Calculated properties

crystal & method & remark & E$_c$ − E$_F$ at the interface [eV] & E$_F$ − E$_v$ at the interface [eV] \\
\hline
P42/mnm TaO2(100) on F-43m GaN(110) & r2SCAN+rVV10 with HSE06 band edges & this method failed a lab check: a barrier's change between two metals on one substrate & 0.372 & 2.63 \\
ThSe (100) [Fm$\bar{3}$m]/HfS$_2$ (0001) [P$\bar{3}$m1] stack & r2SCAN+rVV10 with HSE06 band edges & this method failed a lab check: a barrier's change between two metals on one substrate & 0.236 & 1.61 \\
Ni$_2$Si (100) [Pnma]/Cu$_2$HgSiTe$_4$ (110) [I$\bar{4}$2m] stack & r2SCAN+rVV10 with HSE06 band edges & this method failed a lab check: a barrier's change between two metals on one substrate & 0.432 & 0.262 \\
Ru$_5$Si$_3$ (010) [Pbam]/MgTiO$_3$ (01$\bar{1}$2) [R$\bar{3}$] stack & r2SCAN+rVV10 with HSE06 band edges & this method failed a lab check: a barrier's change between two metals on one substrate & 1.87 & 3.40 \\
Pmmn Cu3Sn(001) on I-42d CuInS2(101) & r2SCAN+rVV10 with HSE06 band edges & this method failed a lab check: a barrier's change between two metals on one substrate & 0.375 & 0.813 \\
ScB$_2$ (0001) [P6/mmm]/SrN$_2$O$_6$ (111) [Pa$\bar{3}$] stack & r2SCAN+rVV10 with HSE06 band edges & this method failed a lab check: a barrier's change between two metals on one substrate & 1.29 & 4.49 \\
HfB$_2$ (10$\bar{1}$1) [P6/mmm]/BaHI (001) [P4/nmm] stack & r2SCAN+rVV10 with HSE06 band edges & this method failed a lab check: a barrier's change between two metals on one substrate & 1.34 & 2.15 \\
TaN (10$\bar{1}$0) [P$\bar{6}$m2]/ScNiBi (100) [F$\bar{4}$3m] stack & r2SCAN+rVV10 with HSE06 band edges & this method failed a lab check: a barrier's change between two metals on one substrate & 0.400 & -0.196 \\
ZrSiSe (001) [P4/nmm]/Cu$_2$CdGeTe$_4$ (110) [I$\bar{4}$2m] stack & r2SCAN+rVV10 with HSE06 band edges & this method failed a lab check: a barrier's change between two metals on one substrate & 0.283 & 0.242 \\
Nb (100) [Im$\bar{3}$m]/GeTe (100) [Fm$\bar{3}$m] stack & r2SCAN+rVV10 with HSE06 band edges & this method failed a lab check: a barrier's change between two metals on one substrate & 0.430 & -0.148 \\
CoSn (10$\bar{1}$0) [P6/mmm]/Bi$_2$MoO$_6$ (110) [Pca2$_1$] stack & r2SCAN+rVV10 with HSE06 band edges & this method failed a lab check: a barrier's change between two metals on one substrate & 0.271 & 2.77 \\
CuSe$_2$ (010) [Pnnm]/InGaAs$_2$ (100) [P$\bar{4}$m2] [zincblende (110)] stack & r2SCAN+rVV10 with HSE06 band edges & this method failed a lab check: a barrier's change between two metals on one substrate & 0.173 & 0.386 \\